Bi3SbS3Te3, neutral S vacancy (next to 4 Bi and 2 Sb) in a sheet, 20-atom cell / PBE (remark: doubtful) / ionization energy: 5.0 eV
Ga₃PAs₂ [No. 44], (100) surface, film thickness 3.9 Å / PBE / ionization energy: 5.2 eV
AlBN2 [Cm], (010) surface, 5.3 Å film / r2SCAN / ionization energy: 5.2 eV
BiSeCl [No. 62], (001) surface, film thickness 11.7 Å / HSE06@PBE / ionization energy: 6.5 eV
CuPt-ordered InGaAs2 [R3m], (11-20) surface, 6.2 Å film / PBE / ionization energy: 4.8 eV
ordered CdS₀.₆Se₀.₄ [No. 160], (11-20) surface, film thickness 6.3 Å / PBE / ionization energy: 5.8 eV
Bi₂Sb₄Se₃Te₆ [No. 12], nanosheet, 2 layers thick / r²SCAN+D4 / ionization energy: 5.0 eV
HfSe [No. 187], (11-20) surface, film thickness 7.0 Å / PBEsol / ionization energy: 3.7 eV